Simulation summary

Formula  Space group  System  Functional  Result  experimental value
Cr1 F6 Na1 Tl2  No. 225  -  PBE+U  a 8.610 Å  -
Cu3 Dy1 Mn4 O12  No. 204  -  PBE+U  a 7.415 Å  -
In4P3As  R-3m  -  PBEsol  a 3.891 Å; lattice parameter c 38.26 Å; density ρ 6.225 g/cm3; mean nearest-neighbor separation 2.732 Å  -
La1 Mn1 P1 S1  No. 129  -  PBEsol  a 3.805 Å; lattice parameter c 9.915 Å; density ρ 5.944 g/cm3; mean nearest-neighbor separation 2.553 Å; shortest La–X distance (X in the first shell) 2.920 Å; longest La–neighbour distance in the first coordination sphere 3.337 Å  -
C1 Ge3  No. 156  -  LDA  a 3.576 Å; lattice parameter c 11.98 Å; density ρ 5.755 g/cm3; mean nearest-neighbor separation 2.122 Å; shortest C–X distance (X in the first shell) 1.970 Å; longest C–neighbour distance in the first coordination sphere 2.144 Å  -
O2 Si1  No. 70  +1.2% uniaxial strain along [001]  PBEsol  a 4.715 Å; b 9.439 Å; lattice parameter c 14.98 Å; density ρ 2.395 g/cm3; mean nearest-neighbor separation 1.617 Å; shortest O–X distance (X in the first shell) 1.612 Å  unstrained O2 Si1 (tridymite, orthorhombic): density = 2.27 g/cm³
ordered GaTe0.5Se0.5  No. 160  -  PBE+D3(BJ)  a 3.940 Å; lattice parameter c 24.33 Å; density ρ 5.269 g/cm3; mean nearest-neighbor separation 2.518 Å  -
Al3 As1 P2  No. 44  -  PBE  a 3.948 Å; b 11.85 Å; lattice parameter c 5.584 Å; density ρ 2.770 g/cm3; mean nearest-neighbor separation 2.400 Å  -
Ta3W2C5  I4/mmm  -  PBE  a 3.137 Å; lattice parameter c 22.24 Å; density ρ 14.73 g/cm3; mean nearest-neighbor separation 2.208 Å; shortest Ta–X distance (X in the first shell) 2.195 Å; longest Ta–neighbour distance in the first coordination sphere 2.262 Å  -
Cd1 Cu1 O2  No. 156  +1.6% uniaxial strain along [0001]  PBEsol  a 3.317 Å; lattice parameter c 11.36 Å; density ρ 6.378 g/cm3; mean nearest-neighbor separation 2.023 Å; shortest O–X distance (X in the first shell) 1.910 Å; longest O–neighbour distance in the first coordination sphere 2.204 Å  -
BaY2MnO5  Immm  -1.6% uniaxial strain along [100]  PBEsol  a 3.697 Å; b 5.749 Å; lattice parameter c 11.48 Å; density ρ 6.125 g/cm3; mean nearest-neighbor separation 2.206 Å; shortest Y–X distance (X in the first shell) 2.227 Å  -
ordered Ta0.2Nb0.8C  No. 166  -  PBE  a 3.169 Å; lattice parameter c 38.83 Å; density ρ 9.038 g/cm3; mean nearest-neighbor separation 2.237 Å; shortest C–X distance (X in the first shell) 2.232 Å; longest C–neighbour distance in the first coordination sphere 2.252 Å  -
Bi1 Co2 Mn5 O12  No. 12  -  PBE+U  a 10.60 Å; b 7.452 Å; lattice parameter c 7.512 Å; interaxial angle β in the conventional cell 134.8 °  -
Mg2 O3 Zn1  No. 164  +1% biaxial strain in the (0001) plane  PBEsol  a 3.512 Å; lattice parameter c 12.67 Å; density ρ 3.976 g/cm3; mean nearest-neighbor separation 2.028 Å; shortest O–X distance (X in the first shell) 2.028 Å; longest O–neighbour distance in the first coordination sphere 2.151 Å  -
Ga2Al3P3As2  Cm  -3% biaxial strain in the (100) plane  PBE  a 13.14 Å; b 3.841 Å; lattice parameter c 9.406 Å; density ρ 3.658 g/cm3; mean nearest-neighbor separation 2.365 Å; shortest Al–X distance (X in the first shell) 2.350 Å  -
Al2 La1 Lu1 O6  No. 121  -  r2SCAN  a 5.254 Å; lattice parameter c 7.529 Å; density ρ 7.411 g/cm3; mean nearest-neighbor separation 1.991 Å  -